DFT results

We ran one-shot HSE06 on r2SCAN+rVV10 orbitals and geometries on a free-standing (111) film of 6 cation layers cut from cubic (fluorite, Fm-3m) CeO2 (1×2 cell, bare, doped with 2 La for Ce and 1 O vacancy per 102 Å² cell, dopants in the second cation layer) (remark: the same calculation in r2SCAN+rVV10 missed its lab check) and found that its segregation energy, E(La at site) − E(La at slab centre) is -0.250 eV per La.
We ran PBEsol on r2SCAN+rVV10 geometries on an unsupported 6-cation-layer ZrO2 (-111) slab cleaved from the monoclinic P21/c phase (2×1 cell, bare, doped with 2 La for Zr and 1 O vacancy per 89 Å² cell, dopants in the second cation layer) (remark: the same calculation in r2SCAN+rVV10 missed its lab check) and found that its segregation energy, E(La at site) − E(La at slab centre) is -0.213 eV per La.